Simulation summary

[r²SCAN ΔSCF on r²SCAN+rVV10 geometries] bare Rh(111), S atom (bonded to 3 Rh of the surface) of adsorbed atomic S, coverage 1.01 per nm² (remark: not checked against measurements): ΔBE(S 2p3/2) vs. S bonded to 2 H in gas-phase H2S, after adding the work function Φ of the adsorbate-free surface = -3.51 eV, initial-state component of the S 2p3/2 XPS chemical shift with respect to S coordinated by 2 H in gaseous H2S, after addition of the adsorbate-free substrate's work function = 1.27 eV, screening contribution to the S 2p3/2 binding energy shift with respect to S bound to 2 H in gaseous H2S, with the work function of the adsorbate-free surface added = -4.78 eV
[CCSD(T)//PBE0-D3(BJ)] the gas-phase reaction BEt3 + H2O → BEt2(OH) + C2H6 (remark: not checked against measurements; the barrier from the reactants' complex may be much higher): one-step activation enthalpy at 298 K relative to the separated reactants = 88.5 kJ mol⁻¹
[LAK on r²SCAN geometries] amorphous Ga-Zn mixed oxide with a molar Ga-to-Zn ratio of 2:1, Zn atom (neighbours O at 1.92, 1.97, 2.01 and 2.45 Å; nearest metal Zn at 2.93 Å; 3.8 Å from the defect) at an O vacancy holding one H (charge 0; as H on metal; the missing O was bonded to 2 Ga and 1 Zn; nearest metals Zn at 1.8 Å, Ga at 1.8 Å, Ga at 2.4 Å, Ga at 3.0 Å and Ga at 3.3 Å) (remark: a learned potential made the glass; this form is never the stable one in HSE06): l = 0 component of the spin population in the atom's PAW augmentation sphere = -0.004 electrons, p-orbital spin population in the atom's PAW sphere = -0.003 electrons, d-projected spin population within the atomic PAW sphere = 0.001 electrons
[rev-vdW-DF2] hydroxyl-terminated α-Al2O3(0001) (15.3 μ-OH/nm²), band of the O-H stretch of OH bonded to two Al (the lower in wavenumber of 2 such; one mode per cell) at the reacting site before the step O-H* + SiH3(NSi2H6) → O-SiH3* + disilazane, 1.4 nm² per periodic cell: mean length of the bonds involved in the stretch = 0.972 angstrom